Cu2MnSiSe4 in I-42m (+1.6% biaxial strain in the (001) plane, other dimensions held) was studied in r2SCAN+rVV10, where its maximum spin magnetic moment on a single atom equals 4.451 μB, its total energy per atom referenced to zero strain equals 5.223 meV atom⁻¹ and its average in-plane stress (σxx + σyy)/2 (tensile > 0) equals 2.369 GPa. ordered Ge₀.₅Si₀.₅C in P6̄m2 was studied in TM, where its calculated bandgap energy equals 1.58 eV. Ta2Nb3VC6 in P3m1 was studied in HSE06 hybrid DFT, where its N(E) within ~0.4 eV of EF equals 0.304 states/eV per atom. Within PET-OMat-S (machine-learned potential), cubic Laves phase Cr₂Nb is found to have a lowest zone-center optical phonon frequency (negative if imaginary) of 189.9 cm^-1. Within HSE06 hybrid DFT, PdBaAsO₆ in P312 is found to have an incompressibility of 109 GPa. SrLuAgSe3 in Cmcm was studied in MACE-MPA-0 (machine-learned potential), where its cell volume per atom equals 25.2 A^3/atom. LuKO₂ in R3m was studied in WC (remark: doubtful: it includes the strain energy of another functional's geometry), where its ΔHf equals -2.77 eV/atom. Within HSE06 hybrid DFT, Cu₂MgGeTe₄ in I4̄2m (+1.5% (001) biaxial strain) is found to have a calculated smallest direct gap of 0.924 eV, a total energy per atom referenced to zero strain of 2.254 meV atom⁻¹ and an average in-plane stress (σxx + σyy)/2 (tensile > 0) of 0.875 GPa.